Q: What does SG4 give for SrPb2Sn3Se9 (space group C2) (remark: doubtful: it includes the strain energy of another functional's geometry)?
A: The energy relative to the composition-weighted average of PbSnSe3 and SrSnSe3 in their Amm2 forms is 0.547 meV/atom.